| crystal | space group | system | theory | result | observed |
|---|---|---|---|---|---|
| rhombohedral AlGaNAs | #160 | - | GGA-PBEsol | lattice constant a 3.501 Å; lattice constant c 18.10 Å | - |
| B1 BaTe | - | (110) surface plane, 12.5 Å slab | GGA-PBEsol | ionization potential 3.89 eV | BaTe (cubic, Fm-3m): ionisation energy 4.8 eV (298 K, photoelectric threshold) |